Calculated properties

* Ag7(PO4)Te2 (space group R3): HSE06 formation energy -0.67 eV/atom
* AlF3 (space group Fd-3m): r2SCAN net magnetic moment 0.00 μB/atom
* Li2PtGe (space group F-43m): r2SCAN density 8.67 g/cm³, energy above competing phases -33 meV/atom, cohesive energy 3.84 eV/atom, states at Fermi level 0.32 per eV per atom
* Rb2SrCl4 (space group I4/mmm): HSE06 theoretical band gap 5.94 eV
* PtGeTe (space group Pca21): r2SCAN+rVV10 mean electron effective mass 0.52 m_e
* RbCaSb (space group P4/nmm): G0W0 with spin-orbit coupling theoretical band gap 2.64 eV
* Sr2GaTaN4 (space group I-4): PBE density 6.12 g/cm³, energy above competing phases 95 meV/atom, cohesive energy 5.26 eV/atom
* Na3VPt4 (space group I-43m): PBE net magnetic moment 0.00 μB/atom